At the DFT (PBEsol) level, a single Pt adatom at a close-packed step of V(110) shows an E(step foot) − E(terrace) of -0.591 eV.